Computed values

1. rhombohedral Al1 In1 Mg1 O4 in R3m, #160, -1% strain applied along the [11̄00] axis: SevenNet-0 (machine-learned potential) (remark: without LO-TO splitting) top zone-centre optical mode 669 1/cm
2. TiTaNb2Rh4 in Amm2: PET-OMat-S (machine-learned potential) bulk elastic modulus 210 GPa
3. rhombohedral Bi1 O14 Sb3 Si4 in R3̄m, #166: MACE-MPA-0+D3(BJ) (machine-learned potential) bulk elastic modulus 232 GPa
4. cubic ordered Hf₀.₂₅Zr₀.₇₅Se₂ in P4̄3m, #215: DFT-PBEsol mass density 6.473 g/cm3, mean distance to the closest neighbouring atom 2.657 Å, a-axis lattice constant 6.527 Å, ⟨d⟩ from the Se site to its 2 NNs 2.732 Å
5. monoclinic Lu1 O8 Ta2 Y1 in P2, #3: DFT-PBE cell volume per atom 12.5 A^3/atom
6. hexagonal Mo1 S2 Te2 W1 in P6̄m2, #187: r²SCAN+rVV10 (remark: without LO-TO splitting) top zone-centre optical mode 413 1/cm
7. trigonal ordered Mg₀.₂₅Zn₀.₇₅O in P3m1, #156: DFT-PBE (remark: without LO-TO splitting) top zone-centre optical mode 571 1/cm
8. tetragonal O8 Sc1 Si2 V1 in I4̄m2, #119: RPBE hole eff. mass (directional harmonic avg.) 2.393 m0